At the PBEsol level, tetragonal Al3Pt4Ti (P4/mmm) shows a formation energy from the elements of -0.95 eV atom⁻¹.
According to PET-OMat-S (machine-learned potential), orthorhombic GaHg2NaS4 (Ama2) has a formation energy from the elements of -0.51 eV atom⁻¹.
At the LAK level, monoclinic GeO4Zr (Cm) shows a formation energy from the elements of -2.71 eV atom⁻¹.
According to TPSS, cubic Co2Si (Fm-3m) (remark: doubtful: it includes the strain energy of another functional's geometry) has a formation energy from the elements of -0.14 eV atom⁻¹. When Co2Si (Co2Si type, orthorhombic, Pnma) is measured, the formation enthalpy is -27.6 kcal/mol.